Simulation summary

optB86b-vdW gives Sr2HfSnTe6 (P-3m1, no. 164) (at 3 GPa) a near-Fermi-level density of states (DOS, window half-width ≈ 0.2 eV) of 0.490 states/eV per atom.
r2SCAN predicts that Na2AgBi3S6 (C2/m, no. 12) (-0.5% equibiaxial strain in (001)) has an electron band mass of 0.26 mₑ.
PET-MAD-S 1.6 (machine-learned potential) predicts that GeF2 (P212121) (remark: doubtful: it includes the strain energy of another functional's geometry) has a ΔEf of -2.18 eV/atom. Experiment gives it a formation enthalpy of -157.3 kcal/mol (single crystal, 298 K, fluorine bomb calorimetry).
PBE predicts that KCuH2Te2 (Pm, no. 6) has an electron band mass of 0.28 mₑ.